Calculated properties

At the DFT-PBEsol level, a 2D sheet of ordered SbOCl0.5Br0.5 (uniaxially strained in-plane by +2.4%, normal to a shortest lattice vector) shows an effective mass of electrons of 0.26 m0.
At the DFT-PBEsol level, orthorhombic Cs2 Mn1 Te2 [Ibam, no. 72] shows an effective mass of electrons of 6.77 m0.
At the DFT-PBE level, monoclinic As2 O7 Zn2 [C2/m, no. 12] shows a theoretical E_g (direct) of 2.030 eV.
According to DFT-PBEsol, rhombohedral ordered Sn0.5Ge0.5AlO3 [R3, no. 146] (under biaxial strain of -1.2% in the (0001) plane) has an effective mass of electrons of 0.69 m0.
At the DFT-PBEsol level, trigonal ordered Sn0.5Si1.5Ge3Pb [P31m, no. 157] (under biaxial strain of -1.6% in the (0001) plane) (remark: without LO-TO splitting) shows a highest phonon wavenumber at q = 0 (without LO–TO splitting) of 354 cm⁻¹.
At the DFT-PBEsol level, trigonal Cr1 Mo2 N6 Zr3 [P3m1, no. 156] (remark: not the ground state) shows an atomic volume of 10.7 A^3/atom.
According to DFT-PBEsol, rhombohedral Cd2 Mg5 O7 [R-3m, no. 166] has a ΔE_f of -2.28 eV atom⁻¹.
According to DFT-PBE, cubic Cd1 Ni1 O2 [Fd-3m, no. 227] has a magnetization M of 0.50 μ_B/atom.
At the PBE+U level, orthorhombic F5 Rb2 V1 [Cmcm, no. 63] shows a largest atomic spin magnetic moment of 1.890 Bohr magnetons.
At the HSE06@PBE level, trigonal Cd1 Hg1 Mg1 Se3 [P3m1, no. 156] (under biaxial strain of +0.8% in the (11-20) plane) shows a theoretical E_g (direct) of 0.989 eV.
According to MACE-MPA-0 (machine-learned potential), trigonal N3 Nb2 Ti1 [P-3m1, no. 164] has an atomic volume of 10.4 A^3/atom.
According to PET-MAD-S 1.6 (machine-learned potential), Ba2ZrTiO6 [Amm2] (+1% uniaxial strain along [100]) has an atomic volume of 14.1 A^3/atom.
At the DFT-PBE level, tetragonal Gd1 Ir2 K1 S6 [P4/mmm, no. 123] (external pressure of 2 GPa) shows an atomic volume of 20.1 A^3/atom.
At the DFT-PBEsol level, rhombohedral Co3 Ru1 Si4 [R3, no. 146] (+1% [1-100] uniaxial strain, lateral dimensions fixed) shows an electronic density of states near the Fermi level (within about 0.2 eV) of 0.608 states/eV per atom, a spin polarisation near the Fermi level of -38.56 %, a largest atomic spin magnetic moment of 0.253 Bohr magnetons, an E_strain of 1.238 meV per atom and a σ_uniaxial (tensile > 0) of 3.633 GPa.
Experiment gives unstrained ZnO (P63mc) a band gap of 3.37 eV (300 K). According to vdW-DF-cx, ZnO [P42/mnm] (+3% biaxial strain in the (001) plane, other dimensions held) has a theoretical E_g (direct) of 0.845 eV.
According to DFT-PBEsol, rhombohedral B2 Mg1 O6 Zr1 [R-3, no. 148] (under biaxial strain of -0.75% in the (0001) plane) (remark: doubtful) has an effective mass of electrons of 2.42 m0.
According to RPBE, AgMn3Fe2O8 [R3m] (at 3 GPa) has a magnetization M of 1.14 μ_B/atom.
According to DFT-PBEsol, tetragonal Bi2 Ga2 In1 P1 [I-4m2, no. 119] (under biaxial strain of -1.5% in the (001) plane) has an out-of-plane strain normal to (001) of 1.670 %.
According to DFT-PBE, Pd2GeSi [P4/mmm] has an atomic volume of 15.4 A^3/atom.
At the DFT-PBEsol level, a 2D sheet of Se8 Ti1 V1 Zr2 shows a spin polarisation near the Fermi level of 59.91 % and a largest atomic spin magnetic moment of 1.026 Bohr magnetons.
According to DFT-PBEsol, phoenicochroite (CrPb2O5) (+0.8% [100] uniaxial strain) has an E_strain of 0.219 meV per atom and a σ_uniaxial (tensile > 0) of 0.530 GPa.
According to DFT-PBEsol, monoclinic O8 Si3 Ti1 [C2, no. 5] has an effective mass of electrons of 4.75 m0.
At the DFT-PBEsol level, orthorhombic Fe2 Ni2 O1 [Cmmm, no. 65] (+1.5% [001] uniaxial strain) shows an electronic density of states near the Fermi level (within about 0.2 eV) of 0.728 states/eV per atom, a spin polarisation near the Fermi level of -56.79 %, a largest atomic spin magnetic moment of 2.917 Bohr magnetons, an E_strain of 1.235 meV per atom and a σ_uniaxial (tensile > 0) of 2.539 GPa.
According to DFT (LDA), tetragonal ordered Zn0.5Cd0.5O [P4/mmm, no. 123] has a density of states at the Fermi level of 0.046 states/eV per atom.